SrSi4O9 in P321 | a search for surface states (r2SCAN) (remark: may differ on a face or cut of like energy; a learned potential puts a cut that couldn't be used 0.22 J/m² lower) | calculated Eg(surface, semilocal) 4.67 eV
barium indium telluride (BaIn2Te4) in Cccm | derived from a search for surface states (r2SCAN+rVV10) (remark: may differ on a face or cut of like energy) | surface-to-bulk band gap ratio (semilocal DFT) 100 %
MgMo2O4 in Fd-3m | r2SCAN+U | volumetric mass density 5.49 g/cm3 | energy above the convex hull of competing phases -4 meV/atom
Na2Sn3GeAs4 in R3m | r2SCAN+rVV10 | volumetric mass density 5.25 g/cm3 | energy above the convex hull of competing phases 27 meV/atom | crystal binding energy relative to isolated atoms 3.18 eV/atom | density of states at the Fermi energy 0.31 per eV per atom
Ti2Mo3CoAl2 in C2/m | r2SCAN meta-GGA (remark: the magnetic order is undecided) | maximum atomic magnetic moment μ_max 1.19 Bohr magnetons | saturation magnetisation μ_0M_s 0.00 T | abs((N_↑ − N_↓)/(N_↑ + N_↓)) at EF 0.00 % | energy of the lowest non-ferromagnetic order relative to the ferromagnetic state -1.5 meV per magnetic atom
radium hafnium nitride (Ra3Hf8N12) in P-3m1, (0001) face | r2SCAN meta-GGA | workfunction 2.5 eV
Pd4Pb in R-3m | r2SCAN meta-GGA | volumetric mass density 12.75 g/cm3 | energy above the convex hull of competing phases 15 meV/atom | crystal binding energy relative to isolated atoms 4.08 eV/atom | density of states at the Fermi energy 0.69 per eV per atom
magnesium tungsten molybdenum nitride (Mg2WMoN4) in P-6m2, hydrogen in an interstitial position (H_i) | r2SCAN meta-GGA (remark: may include the filling of a band) | binding energy of a single interstitial H atom -2.88 eV
thallium titanium oxide (Tl2Ti5O11) in C2/m, (110) face | r2SCAN+U+rVV10 | surface energy σ 0.9 J/m²
TiVB3 in Cmcm | r2SCAN meta-GGA | V/N 9 Å³/atom
lithium nickel silicide (LiNiSi) in P4/nmm | r2SCAN meta-GGA | volumetric mass density 3.58 g/cm3 | energy above the convex hull of competing phases 81 meV/atom | crystal binding energy relative to isolated atoms 4.00 eV/atom | density of states at the Fermi energy 0.36 per eV per atom
FeNbO4 in C2/m | r2SCAN+U | bulk modulus 177 GPa
gallium niobium nitride (Ga2Nb5N4) in P-6m2, (0001) face | r2SCAN meta-GGA | surface energy σ 1.6 J/m²
Ni3Ga2Ge in P6/mmm | r2SCAN meta-GGA | V/N 14 Å³/atom
CaN9 in P-1 | r2SCAN meta-GGA | G 6 GPa | elastic modulus 18 GPa
aluminum technetium nitride (AlTcN2) in P-4m2 | r2SCAN meta-GGA | maximum atomic magnetic moment μ_max 0.81 Bohr magnetons | saturation magnetisation μ_0M_s 0.00 T | abs((N_↑ − N_↓)/(N_↑ + N_↓)) at EF 0.00 % | energy of the lowest non-ferromagnetic order relative to the ferromagnetic state -78 meV per magnetic atom
nickel tin oxide (NiSnO3) in R32 | HSE06 hybrid DFT | calculated lowest direct bandgap 3.06 eV | volumetric mass density 6.75 g/cm3 | energy above the convex hull of competing phases 52 meV/atom
CsY18Au38 in Fmm2 | r2SCAN meta-GGA | formation energy from the elements -0.9 eV/atom
Ba3BiAs in P21/c | r2SCAN+rVV10 | net magnetization 0.0 μB per atom
Na2WO4 in Fd-3m, interstitial H | r2SCAN, against HSE06's band edges | position of the defect's donor level below E_CBM 2.52 eV | acceptor level above the VBM 4.24 eV | deepest defect level measured from the nearest band edge 2.52 eV | formation energy of interstitial H⁺ with the Fermi level at the valence band maximum (H2 gas reference) -1.85 eV
TiNbMoN3 in R3c, (11-23) surface | r2SCAN meta-GGA | surface energy σ 2.5 J/m²
zinc blende GaAs, hydrogen in an interstitial position (H_i) | the study of a defect in HSE06 (with r2SCAN's lattice and size correction) | donor level below the CBM (HSE06) 0.38 eV | distance of the deepest charge transition level from the closer band edge, calculated with HSE06 0.38 eV
Ba3ScRuAsO4 in P4/nmm | DFT (PBEsol) | V/N 18 Å³/atom
actinium nickel boride (AcNi2B2) in I4/mmm | DFT (PBEsol) | net magnetization 0.0 μB per atom